compound & system & method & remark & result \\
\hline
cleavage reaction N2H4(a) → 2 NH2(a) on the NH-covered Rh(111) facet (7.9 NH per square nanometre) & slab area 1.01 × 10⁻¹⁴ cm² per cell & RPBE//rev-vdW-DF2 & the layer rearranges into a higher form than its reference, and a lower one may exist; the barrier may be too high, as the path starts above the reactants' lowest state; the reactant is unbound in this method, so this means little & activation barrier relative to the adsorbed reactant 1.10 eV \\
the reaction HCHO* → HCO* + H* on Mo/N-terminated β-Mo2N(001) & - & RPBE//rev-vdW-DF2 & - & activation barrier relative to the adsorbed reactant 0.41 eV; apparent activation energy relative to the gas-phase reactant -0.95 eV \\
breakdown of Mo(CH3)Cl already adsorbed on molybdenum (110) into MoCl* and CH3* & - & RPBE//rev-vdW-DF2 & - & activation barrier relative to the adsorbed reactant 1.01 eV \\
reaction Ti(NH2)(Cp)* → Ti(NH2)* + (Cp)* on N/Ti-terminated TiN(100) & - & RPBE//rev-vdW-DF2 & - & activation barrier relative to the adsorbed reactant 2.39 eV \\
fragmentation Ta(HCl)NCl(a) → TaNCl(a) + HCl(a) on (10-11)-oriented ε-TaN with nitrogen termination & - & RPBE//rev-vdW-DF2 & a reactant or product has no intact minimum & activation barrier relative to the adsorbed reactant 0.15 eV \\
decomposition of adsorbed BC to B and C adatoms on the Ru(10-15) facet & - & r2SCAN+rVV10//rev-vdW-DF2 & the same calculation in rev-vdW-DF2 missed its lab check & activation barrier relative to the adsorbed reactant 1.08 eV \\
PH3(ads) → PH2(ads) + H(ads) on IrAl(110) with mixed Al/Ir termination & - & rev-vdW-DF2 & this method missed its lab check & activation barrier relative to the adsorbed reactant 0.34 eV; apparent activation energy relative to the gas-phase reactant -1.45 eV \\
*CH3C(O)CC(CH)O → *CH2C(O)CC(CH)O + *H over Ir(211) & - & rev-vdW-DF2 & this method missed its lab check & activation barrier relative to the adsorbed reactant 0.71 eV \\
breakdown of CHCC already adsorbed on copper (111) into CH* and C2* & - & RPBE//rev-vdW-DF2 & - & activation barrier relative to the adsorbed reactant 1.83 eV \\
surface decomposition of SiBr2I2* to SiBrI2* + Br* on the Si termination of TiSi2(111) in the C54 phase & - & r2SCAN+rVV10//rev-vdW-DF2 & the same calculation in rev-vdW-DF2 missed its lab check; the path may rise further; only an estimate, as no saddle converged; further bonds break past the saddle & activation barrier relative to the adsorbed reactant 0.55 eV; apparent activation energy relative to the gas-phase reactant -0.09 eV \\
reaction cyclo[C(CH2CH3)CH2CH2CH2CH2]* → cyclo[C(CH2CH3)CH2CH2CH2CH]* + H* on Ni/Si-terminated NiSi(010) (axes b < a < c) & - & RPBE//rev-vdW-DF2 & - & activation barrier relative to the adsorbed reactant 1.18 eV \\
bond scission of adsorbed CH2OH that gives CH2* and OH* on the Si-terminated (110) surface of Mo3Si & - & r2SCAN+rVV10//rev-vdW-DF2 & the same calculation in rev-vdW-DF2 missed its lab check & activation barrier relative to the adsorbed reactant 0.58 eV \\
decomposition of surface-bound Mo(OH) to Mo* and OH* on Si-terminated tetragonal MoSi2 (112) & - & rev-vdW-DF2 & this method missed its lab check; the saddle is mainly another motion than the bond's breaking & activation barrier relative to the adsorbed reactant 1.27 eV \\
reaction Ti(N(CH3)2)2Cl2* → Ti(CH3NCH2)(N(CH3)2)Cl2* + H* on Al-terminated γ-TiAl(110) & - & optB88-vdW//rev-vdW-DF2 & the same calculation in rev-vdW-DF2 missed its lab check & activation barrier relative to the adsorbed reactant 1.42 eV; apparent activation energy relative to the gas-phase reactant -0.99 eV \\
CH3CHCH(ads) → CH3CCH(ads) + H(ads) on Al-terminated Al3Ta(110) & - & RPBE//rev-vdW-DF2 & - & activation barrier relative to the adsorbed reactant 1.46 eV \\